{"compound": "GaAs", "system": "substitutional tantalum on the gallium site (Ta(Ga)), charge +1, spin 1/2, about D2d symmetry, nucleus: As with 4 Ga at 2.45 to 2.46 Å, 4.7 Å from the atom with the most spin, mean of 8 alike", "method": "DFT-HSE06", "remark": "the isotropic part lacks core polarization; in a test radical the isotropic part was over 25% off the all-electron value", "isotropic part of the ⁷⁵As hyperfine interaction [MHz]": 1.83, "⁷⁵As dipolar hyperfine coupling A_dip (A∥ = A_iso + 2A_dip) [MHz]": 0.56}